Calculated properties

At the transition-state theory on rev-vdW-DF2//r2SCAN+rVV10 level, the reaction O-H* + MoCl5 → O-MoCl4* + HCl at a full inhibitor layer of (dimethylamino)dimethyl(3,3,3-trifluoropropyl)silane (bound by SiMe2(C2H4CF3)(NMe2) + H* → SiC5H10F3* + C2H7N; 1.8 per nm²) on a-Al2O3 (7.2 OH/nm²) (1.11 nm² supercell, gas pressure 10 Pa) (remark: not checked against measurements; an unconfirmed saddle; one patch of a glass that a learned potential made; the slab has a lower form; with estimated vibrations) shows a log10 of the net rate per site in s⁻¹ at 250 °C, ignoring competing reactions of -7.8, a log10 of the net rate per site in s⁻¹ at 400 °C, ignoring competing reactions of -6.5 and a log10 of the net rate per site in s⁻¹ at 550 °C, ignoring competing reactions of -5.7.
According to transition-state theory on r2SCAN+rVV10, the reaction Si-H* + Mo(NtBu)2(NMe2)2 → Si-NMe2* + MoH(NtBu)2(NMe2) (Mo(NtBu)2(NMe2)2 = bis(tert-butylimido)bis(dimethylamido)molybdenum) on Si(100) (2×1) reconstructed surface with every dimer atom capped by one H (2.36 nm² supercell, gas pressure 10 Pa) (remark: this method missed its lab check on sticking probabilities; a lower path may exist; with estimated vibrations) has a log10 of the net rate per site in s⁻¹ at 150 °C, ignoring competing reactions of -6.1, a log10 of the net rate per site in s⁻¹ at 250 °C, ignoring competing reactions of -5.4, a log10 of the net rate per site in s⁻¹ at 350 °C, ignoring competing reactions of -4.9 and a log10 of the net rate per site in s⁻¹ at 450 °C, ignoring competing reactions of -4.5.
According to transition-state theory on r2SCAN+rVV10, the reaction C2H3O2* + H2 → AcOH + H* at a full inhibitor layer of acetic acid (bound by AcOH + OH* → C2H3O2* + H2O; 3.4 per nm²) on a-WO3 surface (4.1 OH nm⁻²) representing the native oxide of tungsten (1.46 nm² supercell, gas pressure 10 Pa) (remark: this method missed its lab check on layers' densities and losses; from a constrained structure, not a true saddle; one patch of a glass that a learned potential made; other bonds change too; the loss may only thin the layer; the reference surface relaxed to a lower form; with estimated vibrations) has a log10 of the net rate per site in s⁻¹ at 150 °C, ignoring competing reactions of -7.5, a log10 of the net rate per site in s⁻¹ at 250 °C, ignoring competing reactions of -5.3, a log10 of the net rate per site in s⁻¹ at 350 °C, ignoring competing reactions of -3.8 and a log10 of the net rate per site in s⁻¹ at 450 °C, ignoring competing reactions of -2.7.
According to transition-state theory on r2SCAN+rVV10, the reaction Mo(C6H6)2 → Mo(C6H6)* + C6H6* at a full inhibitor layer of butanethiol (bound by BuSH → C4H9S* + ½ H2; 6.1 per nm²) on clean (110) facet of W (1.48 nm² supercell, gas pressure 10 Pa) (remark: not checked against measurements; a structure isn't fully relaxed; from a constrained structure, not a true saddle; the final products' energy is unknown; the inhibitors move aside, over an unknown barrier; with estimated vibrations) has a log10 of the net rate per site in s⁻¹ at 150 °C, ignoring competing reactions of -96.0, a log10 of the net rate per site in s⁻¹ at 250 °C, ignoring competing reactions of -77.9 and a log10 of the net rate per site in s⁻¹ at 350 °C, ignoring competing reactions of -65.6.
According to transition-state theory on rev-vdW-DF2//r2SCAN+rVV10, the reaction O-H* + TiI4 → O-TiI3* + HI at a full inhibitor layer of (dimethylamino)trimethylsilane (bound by SiMe3(NMe2) + H* → SiC3H9* + C2H7N; 2.8 per nm²), less one molecule per cell, on a-SiO2 (4.1 OH/nm²) (1.45 nm² supercell, gas pressure 10 Pa) (remark: not checked against measurements; one patch of a glass that a learned potential made; the slab has a lower form; with estimated vibrations) has a log10 of the net rate per site in s⁻¹ at 250 °C, ignoring competing reactions of -5.0, a log10 of the net rate per site in s⁻¹ at 400 °C, ignoring competing reactions of -4.1 and a log10 of the net rate per site in s⁻¹ at 550 °C, ignoring competing reactions of -3.5.
At the transition-state theory on ωB97M-V//r2SCAN+rVV10 level, the reaction O-H* + Ru(EtCp)2 → O-Ru(EtCp)* + EtCpH (Ru(EtCp)2 = bis(ethylcyclopentadienyl)ruthenium) at a full inhibitor layer of (dimethylamino)trimethylsilane (bound by SiMe3(NMe2) + H* → SiC3H9* + C2H7N; 2.5 per nm²) on amorphous Si2N2O with 1.7 NH2, 3.4 OH and 3.4 NH per nm² (1.18 nm² cell, gas at 10 Pa) (remark: not checked against measurements; from a constrained structure, not a true saddle; its edge-sharing tetrahedra may be unusually reactive; one patch of a glass that a learned potential made; the final products' energy is unknown; the slab has a lower form; with estimated vibrations) shows a log10 of the net rate per site in s⁻¹ at 150 °C, ignoring competing reactions of -51.6, a log10 of the net rate per site in s⁻¹ at 250 °C, ignoring competing reactions of -42.0 and a log10 of the net rate per site in s⁻¹ at 350 °C, ignoring competing reactions of -35.5.
At the transition-state theory on r2SCAN+rVV10 level, the reaction Ru(chd)(CO)3 → Ru(chd)(CO)2* + CO* (Ru(chd)(CO)3 = tricarbonyl(1,3-cyclohexadiene)ruthenium) at a full inhibitor layer of 3-hexyne (bound by hexyne → C6H9* + ½ H2; 2.8 per nm²) on pristine TiN(100) (1.78 nm² supercell, gas pressure 10 Pa) (remark: not checked against measurements; from a constrained structure, not a true saddle; the product can fall back, so it assumes a further step that takes 1 s; with estimated vibrations) shows a log10 of the net rate per site in s⁻¹ at 150 °C, ignoring competing reactions of -21.7, a log10 of the net rate per site in s⁻¹ at 250 °C, ignoring competing reactions of -20.5 and a log10 of the net rate per site in s⁻¹ at 350 °C, ignoring competing reactions of -19.7.
According to transition-state theory on optB88-vdW//r2SCAN+rVV10, the reaction HfCl4 → HfCl3* + Cl* on fluorine-functionalized amorphous HfO2 at a coverage of 6.7 F/nm² (1.19 nm² supercell, gas pressure 10 Pa) (remark: r2SCAN+rVV10 missed its lab check on sticking probabilities; a lower path may exist; an unconfirmed saddle; includes a rearrangement of the surface; one patch of a glass that a learned potential made; the product can fall back, so it assumes a further step that takes 1 s; the saddle may be that of another motion; the slab has a lower form; with estimated vibrations) has a log10 of the net rate per site in s⁻¹ at 150 °C, ignoring competing reactions of 0.8, a log10 of the net rate per site in s⁻¹ at 250 °C, ignoring competing reactions of 0.6, a log10 of the net rate per site in s⁻¹ at 350 °C, ignoring competing reactions of -0.7 and a log10 of the net rate per site in s⁻¹ at 450 °C, ignoring competing reactions of -2.4.
According to transition-state theory on ωB97M-V//r2SCAN+rVV10, the reaction MoCl5 → MoCl4* + Cl* on OH-terminated hexagonal La2O3(0001) at a coverage of 10.0 OH nm⁻² (1.20 nm² supercell, gas pressure 10 Pa) (remark: r2SCAN+rVV10 missed its lab check on sticking probabilities; a higher saddle may lie on the way; a lower path may exist; includes a rearrangement of the surface; other bonds change too; the product can fall back, so it assumes a further step that takes 1 s; the slab has a lower form; the surface has many forms, and lower ones may exist) has a log10 of the net rate per site in s⁻¹ at 150 °C, ignoring competing reactions of 1.7, a log10 of the net rate per site in s⁻¹ at 250 °C, ignoring competing reactions of 1.5, a log10 of the net rate per site in s⁻¹ at 350 °C, ignoring competing reactions of 1.5 and a log10 of the net rate per site in s⁻¹ at 450 °C, ignoring competing reactions of 1.4.
At the transition-state theory on rev-vdW-DF2//r2SCAN+rVV10 level, the reaction Hf(NMe2)4 → C8H23HfN4* + H* (by C-H scission; Hf(NMe2)4 = tetrakis(dimethylamido)hafnium) at a full inhibitor layer of butanethiol (bound by BuSH → C4H9S* + ½ H2; 6.5 per nm²) on pristine NiAl(110) (0.92 nm² supercell, gas pressure 10 Pa) (remark: not checked against measurements; a surface atom is drawn up, over an unknown barrier; crowded by its periodic images; from a constrained structure, not a true saddle; the final products' energy is unknown; the inhibitors move aside, over an unknown barrier; with estimated vibrations) shows a log10 of the net rate per site in s⁻¹ at 150 °C, ignoring competing reactions of -81.9, a log10 of the net rate per site in s⁻¹ at 250 °C, ignoring competing reactions of -67.5 and a log10 of the net rate per site in s⁻¹ at 350 °C, ignoring competing reactions of -57.7.
At the transition-state theory on optB88-vdW//r2SCAN+rVV10 level, the reaction Hf(NMe2)4 → C8H23HfN4* + H* (by C-H scission; Hf(NMe2)4 = tetrakis(dimethylamido)hafnium) at a full inhibitor layer of (diethylamino)trimethylsilane (bound by SiMe3(NEt2) → SiC7H18N* + ½ H2; 1.9 per nm²), less one molecule per cell, on clean (0001) facet of Ru (1.57 nm² supercell, gas pressure 10 Pa) (remark: not checked against measurements; an unconfirmed saddle; with estimated vibrations) shows a log10 of the net rate per site in s⁻¹ at 150 °C, ignoring competing reactions of 4.1, a log10 of the net rate per site in s⁻¹ at 250 °C, ignoring competing reactions of 4.1 and a log10 of the net rate per site in s⁻¹ at 350 °C, ignoring competing reactions of 4.0.
At the transition-state theory on HSE06-D3(BJ)//r2SCAN+rVV10 level, the reaction Ge-H* + SiHCl3 → Ge-SiHCl2* + HCl on Ge(100) (2×1) reconstructed surface with every dimer atom capped by one H (1.28 nm² supercell, gas pressure 10 Pa) (remark: r2SCAN+rVV10 missed its lab check on sticking probabilities; with estimated vibrations) shows a log10 of the net rate per site in s⁻¹ at 150 °C, ignoring competing reactions of -14.8, a log10 of the net rate per site in s⁻¹ at 250 °C, ignoring competing reactions of -11.9, a log10 of the net rate per site in s⁻¹ at 350 °C, ignoring competing reactions of -9.9 and a log10 of the net rate per site in s⁻¹ at 450 °C, ignoring competing reactions of -8.4.
At the transition-state theory on r2SCAN+rVV10 level, the reaction O-[C3H9Si]* + MoO2Cl2 → O-MoOCl2(O[C3H9Si])* at a full inhibitor layer of (dimethylamino)trimethylsilane (bound by SiMe3(NMe2) + H* → SiC3H9* + C2H7N; 3.3 per nm²), less one molecule per cell, on Si0.5Ge0.5(100) carrying OH on the Si and H on the Ge of each dimer, alternately on either side of the row (1.22 nm² supercell, gas pressure 10 Pa) (remark: not checked against measurements; one random arrangement of the alloy; the product can fall back, so it assumes a further step that takes 1 s; with estimated vibrations) shows a log10 of the net rate per site in s⁻¹ at 250 °C, ignoring competing reactions of -11.4, a log10 of the net rate per site in s⁻¹ at 400 °C, ignoring competing reactions of -12.1 and a log10 of the net rate per site in s⁻¹ at 550 °C, ignoring competing reactions of -12.5.
According to transition-state theory on HSE06-D3(BJ)//r2SCAN+rVV10, the reaction Ru(EtCp)(C7H8)* + H2 → RuH(C7H8)* + EtCpH on wurtzite CoO(0001) with 5.7 bridging OH per nm² (a model of cobalt's native oxide), carrying the product of Ru(EtCp)2 → C14H17Ru* + H* (by C-H scission, and then H2O leaves to the gas, taking the surface's OH with it) (1.40 nm² supercell, gas pressure 10 Pa) (remark: not checked against measurements; a higher saddle may lie on the way; a lower path may exist; a spin crossing wasn't calculated; other bonds change too; the precursor's own reaction is doubtful) has a log10 of the net rate per site in s⁻¹ at 150 °C, ignoring competing reactions of -23.9, a log10 of the net rate per site in s⁻¹ at 250 °C, ignoring competing reactions of -18.8, a log10 of the net rate per site in s⁻¹ at 350 °C, ignoring competing reactions of -15.3 and a log10 of the net rate per site in s⁻¹ at 450 °C, ignoring competing reactions of -12.8.
At the transition-state theory on optB88-vdW//r2SCAN+rVV10 level, the reaction [C6H6N]* + Si(OH)(OtBu)3 → OH* + [C6H6N]Si(OtBu)3* (Si(OH)(OtBu)3 = tris(tert-butoxy)(hydroxy)silane) at a full inhibitor layer of aniline (bound by aniline → C6H6N* + ½ H2; 2.6 per nm²), less one molecule per cell, on clean (110) facet of Mo (1.54 nm² supercell, gas pressure 10 Pa) (remark: not checked against measurements; the product can fall back, so it assumes a further step that takes 1 s; with estimated vibrations) shows a log10 of the net rate per site in s⁻¹ at 150 °C, ignoring competing reactions of -3.3, a log10 of the net rate per site in s⁻¹ at 250 °C, ignoring competing reactions of -2.8 and a log10 of the net rate per site in s⁻¹ at 350 °C, ignoring competing reactions of -4.9.
At the transition-state theory on rev-vdW-DF2//r2SCAN+rVV10 level, the reaction HfCp(NMe2)3 → Hf(C5H5)(NMe2)2* + NMe2* (HfCp(NMe2)3 = (cyclopentadienyl)tris(dimethylamido)hafnium) at a full inhibitor layer of octylphosphonic acid (bound by OctPO3H2 → PC8H18O3* + ½ H2; 5.4 per nm²), less one molecule per cell, on clean (111) facet of Cu (1.48 nm² supercell, gas pressure 10 Pa) (remark: not checked against measurements; a surface atom is drawn up, over an unknown barrier; from a constrained structure, not a true saddle; the final products' energy is unknown; the inhibitors move aside, over an unknown barrier; the reference layer relaxed to a lower form; with estimated vibrations) shows a log10 of the net rate per site in s⁻¹ at 150 °C, ignoring competing reactions of -58.6, a log10 of the net rate per site in s⁻¹ at 250 °C, ignoring competing reactions of -48.4 and a log10 of the net rate per site in s⁻¹ at 350 °C, ignoring competing reactions of -41.5.